We ran DFT-r2SCAN on Ni9Pt7 [R-3m] and found that its site magnetic moment (max.) is 1.01 Bohr magnetons, its μ0M is 0.54 T, its abs(P(EF)) is 46 % and its FM stabilisation energy against the most favourable competing order is 50 meV per magnetic atom. When an α-HfNI(001) slab is calculated with DFT-r2SCAN, the valence band maximum below the vacuum level is 6.0 eV.